With PBE0-D3(BJ)/SMD//B3LYP-D4, we obtain for aqueous F⁻ attack on cluster-modeled low-k organosilicate (Si(CH3)(OH)2-CH3) with Si-C bond rupture (with 3 extra explicit water molecules and 1 M etchant, via an associative route) (remark: this method missed its lab check) a Gibbs energy barrier at 25 °C (largest rise from the reactants or any minimum reached first) of 165.9 kJ/mol and a log10 of the Eyring rate per bond in s⁻¹ (25 °C, 1 mol/L of etchant) of -16.3.
With ωB97M-V/SMD//B3LYP-D4, we obtain for the aqueous cleavage of the Zn-O bond of Zn(OH)(H2O)2-OZn(OH)(H2O)2 (a cluster model of an oxide of In, Ga, Zn or Sn, such as IGZO or ITO) by acid hydrolysis with H3O⁺ (microsolvated by 3 additional H2O, c(etchant) = 1 mol/L, bond hydrolysis) (remark: this method missed its lab check; the metal has fewer neighbors than in many solids, so may react far more easily than its film; the metal may hold too few waters; ωB97M-V's barriers on metals are below measured ones; forms with a further bridge, which can be much lower, were left out) a Gibbs energy barrier at 25 °C (largest rise from the reactants or any minimum reached first) of 35.5 kJ/mol and a log10 of the Eyring rate per bond in s⁻¹ (25 °C, 1 mol/L of etchant) of 6.6.
Calculations on the aqueous cleavage of the Ge-Si bond of Ge(SiH3)(OH)2-SiH3 (a cluster model of SiGe) by water (6 further explicit waters, in pure water, an alternative to the lowest path found, associative path) with r2SCAN-D4/SMD//B3LYP-D4 (remark: this method missed its lab check; the vibrations don't confirm a saddle; ωB97M-V's barriers for Ge and SiGe are far above those from measured etch rates) yield a Gibbs energy barrier at 25 °C (largest rise from the reactants or any minimum reached first) of 138.4 kJ/mol.
Calculations on OH⁻ attack on Zn(OH)(H2O)2–OSn(OH)3 with Zn–O bond rupture in water (molecular model of indium, gallium, zinc or tin oxides such as IGZO or ITO) (microsolvated by 3 additional H2O, c(etchant) = 1 mol/L, bond hydrolysis) with LC-ωPBE-D3(BJ)/SMD//B3LYP-D4 (remark: this method missed its lab check; the metal has fewer neighbors than in many solids, so may react far more easily than its film; the metal may hold too few waters; ωB97M-V's barriers on metals are below measured ones; forms with a further bridge, which can be much lower, were left out) yield a Gibbs energy barrier at 25 °C (largest rise from the reactants or any minimum reached first) of 42.2 kJ/mol and a log10 of the Eyring rate per bond in s⁻¹ (25 °C, 1 mol/L of etchant) of 5.4.
Calculations on the aqueous cleavage of the Si-Si bond of Si(OH)3-SiH2CH3 (a cluster model of carbon-doped silicon) by F⁻ (with 3 extra explicit water molecules and 1 M etchant, via an associative route) with LC-ωPBE-D3(BJ)/SMD//B3LYP-D4 (remark: this method missed its lab check) yield a Gibbs energy barrier at 25 °C (largest rise from the reactants or any minimum reached first) of 99.3 kJ/mol and a log10 of the Eyring rate per bond in s⁻¹ (25 °C, 1 mol/L of etchant) of -4.6.
With ωB97M-V/SMD//B3LYP-D4, we obtain for the aqueous cleavage of the Si-O bond of Si(OSiH3)(OH)2-OSiH3 (a cluster model of SiO2) by H3PO4 with H3O⁺ (3 further explicit waters, etchant at 1 mol/L, its parts already together, an alternative to the lowest path found, associative path) (remark: this method missed its lab check) a Gibbs energy barrier at 25 °C (largest rise from the reactants or any minimum reached first) of 77.6 kJ/mol.
Calculations on wet-chemical oxidation of the Si-C bond of Si(OH)2F-CH3 (low-k organosilicate cluster model) by aqueous CH3CO3H (3 extra explicit H2O, [etchant] = 1 M, multistep oxidation pathway) with ωB97M-V/C-PCM//B3LYP-D4 (remark: this method missed its lab check; B3LYP-D4 and ωB97M-V disagree, so the saddle may be misplaced; probably too high, as this functional overestimates saddles with a long O-O bond) yield a Gibbs energy barrier at 25 °C (largest rise from the reactants or any minimum reached first) of 160.0 kJ/mol and a log10 of the Eyring rate per bond in s⁻¹ (25 °C, 1 mol/L of etchant) of -15.2.
Calculations on the Ge-Ge bond of the germanium cluster model Ge(GeH3)3-GeH3 undergoing oxidation by peroxyacetic acid plus HF in aqueous solution (3 extra explicit H2O, preassociated etchant at 1 mol/L, concerted oxidation) with LC-ωPBE-D3(BJ)/SMD//B3LYP-D4 (remark: this method missed its lab check; B3LYP-D4 and ωB97M-V disagree, so the saddle may be misplaced; ωB97M-V's barriers for Ge and SiGe are far above those from measured etch rates) yield a Gibbs energy barrier at 25 °C (largest rise from the reactants or any minimum reached first) of 177.0 kJ/mol and a log10 of the Eyring rate per bond in s⁻¹ (25 °C, 1 mol/L of preassociated etchant) of -18.2.
With PBE0-D3(BJ)/SMD//B3LYP-D4, we obtain for the aqueous-phase oxidation of SiF3-SiH2SiH3 (a model cluster for silicon) by HO2⁻ at the Si-Si bond (3 extra explicit H2O, [etchant] = 1 M, multistep oxidation, not the lowest path found) (remark: this method missed its lab check; rough, as a constrained structure stands in for a saddle) a Gibbs energy barrier at 25 °C (largest rise from the reactants or any minimum reached first) of 31.6 kJ/mol.
With ωB97M-V/SMD//B3LYP-D4, we obtain for H3PO4-mediated Sn–O bond scission in aqueous Sn(OH)3-OSn(OH)2CH3 (a molecular model of a tin-oxo photoresist) (1 M etchant, 3 more waters treated explicitly, bond from the metal to the incoming group forms first) (remark: this method missed its lab check; rough, as its top isn't a saddle; the metal has fewer neighbors than in many solids, so may react far more easily than its film; the metal may hold too few waters; ωB97M-V's barriers on metals are below measured ones; forms with a further bridge, which can be much lower, were left out) a Gibbs energy barrier at 25 °C (largest rise from the reactants or any minimum reached first) of 44.1 kJ/mol and a log10 of the Eyring rate per bond in s⁻¹ (25 °C, 1 mol/L of etchant) of 5.1.
Calculations on the aqueous cleavage of the Si-O bond of Si(OSiH3)2(O⁻)-OSiH3 (a cluster model of SiO2 in an alkali) by acid hydrolysis with H3O⁺ (with 3 extra explicit water molecules and 1 M etchant, via an associative route) with r2SCAN-D4/SMD//B3LYP-D4 (remark: this method missed its lab check) yield a Gibbs energy barrier at 25 °C (largest rise from the reactants or any minimum reached first) of 59.2 kJ/mol and a log10 of the Eyring rate per bond in s⁻¹ (25 °C, 1 mol/L of etchant) of 2.4.
With ωB97M-V/C-PCM//B3LYP-D4, we obtain for H2O2 cleavage of the Ga-N bond in Ga(NH2)2(NH3)-NHGa(NH2)2(NH3), a cluster model of GaN, in aqueous solution, with the O-O bond of H2O2 left intact (1 M etchant, 3 more waters treated explicitly, bond from the metal to the incoming group forms first) (remark: this method missed its lab check; the metal has fewer neighbors than in many solids, so may react far more easily than its film; the metal may hold too few waters; ωB97M-V's barriers on metals are below measured ones; forms with a further bridge, which can be much lower, were left out) a Gibbs energy barrier at 25 °C (largest rise from the reactants or any minimum reached first) of 38.7 kJ/mol and a log10 of the Eyring rate per bond in s⁻¹ (25 °C, 1 mol/L of etchant) of 6.0.
Calculations on the aqueous cleavage of the Ge-Ge bond of Ge(OGeH3)(GeH3)2-GeH3 (a cluster model of germanium under its native oxide) by F⁻ (3 additional explicit water molecules, 1 M etchant, direct pathway without adduct formation) with LC-ωPBE-D3(BJ)/SMD//B3LYP-D4 (remark: this method missed its lab check; ωB97M-V's barriers for Ge and SiGe are far above those from measured etch rates) yield a Gibbs energy barrier at 25 °C (largest rise from the reactants or any minimum reached first) of 152.3 kJ/mol and a log10 of the Eyring rate per bond in s⁻¹ (25 °C, 1 mol/L of etchant) of -13.9.
Calculations on the H3PO4-assisted hydrolysis of the Si–H bond in SiF3-H in aqueous solution (with 3 extra explicit water molecules and 1 M etchant, via an associative route) with r2SCAN-D4/SMD//B3LYP-D4 (remark: this method missed its lab check) yield a Gibbs energy barrier at 25 °C (largest rise from the reactants or any minimum reached first) of 59.6 kJ/mol and a log10 of the Eyring rate per bond in s⁻¹ (25 °C, 1 mol/L of etchant) of 2.4.
Calculations on the aqueous-phase attack of the HF2⁻ ion that cleaves the Si–N bond of Si(OH)3-NH2 (a cluster representing silicon nitride) (with 4 extra explicit water molecules and 1 M etchant, via an associative route) with PBE0-D3(BJ)/SMD//B3LYP-D4 (remark: this method missed its lab check; ωB97M-V's Si-N barriers are far below those from measured etch rates) yield a Gibbs energy barrier at 25 °C (largest rise from the reactants or any minimum reached first) of 30.0 kJ/mol and a log10 of the Eyring rate per bond in s⁻¹ (25 °C, 1 mol/L of etchant) of 7.5.
With r2SCAN-D4/SMD//B3LYP-D4, we obtain for the aqueous cleavage of the Si-N bond of Si(NHSiH3)(NH2)2-NH2 (a cluster model of silicon nitride) by HF with HCl (3 further explicit waters, etchant at 1 mol/L, its parts already together, associative path) (remark: this method missed its lab check; ωB97M-V's Si-N barriers are far below those from measured etch rates) a Gibbs energy barrier at 25 °C (largest rise from the reactants or any minimum reached first) of 31.9 kJ/mol and a log10 of the Eyring rate per bond in s⁻¹ (25 °C, 1 mol/L of preassociated etchant) of 7.2.